First-principles data

Calculations on a (111)-oriented L12 AlZr3 surface (slab thickness = 5.1 Å) with LDA yield an average DOS within approximately ±0.2 eV of the Fermi level of 1.996 states/eV per atom.
With LDA, we obtain for a (110)-oriented NiSi2 surface [#225] (slab thickness = 3.8 Å) (remark: doubtful) an average DOS within approximately ±0.2 eV of the Fermi level of 0.307 states/eV per atom.
Calculations on a (100)-oriented As2CaCoFe surface [#119] (slab thickness = 7.8 Å) with PW91 (remark: doubtful) yield an average DOS within approximately ±0.2 eV of the Fermi level of 0.910 states/eV per atom.
Calculations on a (110)-oriented CN2Nb2V surface [#139] (slab thickness = 8.6 Å) with r2SCAN yield an average DOS within approximately ±0.2 eV of the Fermi level of 0.490 states/eV per atom.
With LDA (VWN), we obtain for a sheet of Cl2Fe [#166] (4-layer slab) an average DOS within approximately ±0.2 eV of the Fermi level of 0.829 states/eV per atom, a spin polarization ratio near the Fermi energy of -100 % and a largest on-site spin moment of 3.491 Bohr magnetons.
With LDA, we obtain for a (110) film of FeSbTi (thickness ≈ 8 Å, Mn substituted for the outermost Ti) an average DOS within approximately ±0.2 eV of the Fermi level of 0.962 states/eV per atom, a spin polarization ratio near the Fermi energy of -0.12 % and a largest on-site spin moment of 2.827 Bohr magnetons.
With LDA, we obtain for a (010)-oriented MoPt2-type Pt2V surface [#71] (slab thickness = 3.8 Å) an average DOS within approximately ±0.2 eV of the Fermi level of 2.011 states/eV per atom.
With r2SCAN, we obtain for the (010) surface of ZrTiSi4 [Pmmn] (7.2 Å film) an average DOS within approximately ±0.2 eV of the Fermi level of 0.323 states/eV per atom.
Calculations on a (0001)-oriented C40 NbSi2 surface (slab thickness = 11.0 Å) with PBE yield an average DOS within approximately ±0.2 eV of the Fermi level of 0.794 states/eV per atom.
With PBE, we obtain for a (010)-oriented Mo3NbTaTi surface [#35] (slab thickness = 4.5 Å) an average DOS within approximately ±0.2 eV of the Fermi level of 1.048 states/eV per atom.
With PBEsol, we obtain for a (11-20)-oriented AlB2 surface [#191] (slab thickness = 7.5 Å) an average DOS within approximately ±0.2 eV of the Fermi level of 0.176 states/eV per atom.
Calculations on Fe [#225] with PBEsol (remark: doubtful) yield an average DOS within approximately ±0.2 eV of the Fermi level of 1.629 states/eV per atom and a Fermi-surface average of vF of 3.750 10⁵ m/s.
With LDA, we obtain for fluorite-type LuH2 [Fm-3m] an average DOS within approximately ±0.2 eV of the Fermi level of 0.196 states/eV per atom and a Fermi-surface average of vF of 7.047 10⁵ m/s.
Calculations on a (11-20)-oriented WC-type NNb surface [#187] (slab thickness = 8.9 Å) with r2SCAN yield an average DOS within approximately ±0.2 eV of the Fermi level of 0.524 states/eV per atom.
Calculations on a (010)-oriented C3Ta2V surface [#15] (slab thickness = 4.6 Å) with PBEsol yield an average DOS within approximately ±0.2 eV of the Fermi level of 0.551 states/eV per atom.
Calculations on Mn2Sb [P4/nmm] with RPBE (remark: not the ground state) yield an average DOS within approximately ±0.2 eV of the Fermi level of 0.836 states/eV per atom, a spin polarization ratio near the Fermi energy of -28.88 % and a largest on-site spin moment of 3.055 Bohr magnetons. In experiments on Mn2Sb (P4/nmm), the ordered moment is 3.87 μB (Cu2Sb type, for Mn, Mn II site).
Calculations on a (001)-oriented FeSi-type ReSi surface (slab thickness = 4.8 Å) with PBE yield an average DOS within approximately ±0.2 eV of the Fermi level of 0.672 states/eV per atom.
Calculations on the (11-20) surface of MnCoGe [P63/mmc] (8.0 Å film) with PBEsol yield an average DOS within approximately ±0.2 eV of the Fermi level of 0.885 states/eV per atom, a spin polarization ratio near the Fermi energy of -11.84 % and a largest on-site spin moment of 2.783 Bohr magnetons.
Calculations on a (100)-oriented Al2Pt surface [#140] (slab thickness = 15.2 Å) with PBE yield an average DOS within approximately ±0.2 eV of the Fermi level of 0.424 states/eV per atom.
With PBEsol, we obtain for a (010)-oriented cementite-type PPd3 surface (slab thickness = 7.4 Å) an average DOS within approximately ±0.2 eV of the Fermi level of 0.368 states/eV per atom.
Calculations on a (001)-oriented AgAu4 surface [#71] (slab thickness = 7.4 Å) with PBE+D3(BJ) yield an average DOS within approximately ±0.2 eV of the Fermi level of 0.291 states/eV per atom.
Calculations on a (010) film of TiGeSi (about 9 Å thick (on the ordered crystal's own axes), with C for the outermost Ge) with PBEsol yield an average DOS within approximately ±0.2 eV of the Fermi level of 0.481 states/eV per atom.
With PBE, we obtain for a (110)-oriented CdNa2Pb surface [#216] (slab thickness = 10.6 Å) (remark: doubtful) an average DOS within approximately ±0.2 eV of the Fermi level of 0.176 states/eV per atom.
Calculations on the (110) surface of IrCoCdSi [P4mm] (4.0 Å film) with optB88-vdW yield an average DOS within approximately ±0.2 eV of the Fermi level of 1.133 states/eV per atom, a spin polarization ratio near the Fermi energy of -44.07 % and a largest on-site spin moment of 1.270 Bohr magnetons.